Computed values

formula	symmetry	case	method	density of states within about 0.4 eV of the Fermi level [states/eV per atom]	spin polarisation near the Fermi level [%]	largest spin moment on one atom [μB]
orthorhombic Ru7CoAl8	Cmmm	Fe substituting for Ru (FeRu) (site 1 of 4), substituted fraction x = 1/14	DFT (PBEsol)	0.743	-8.11	1.902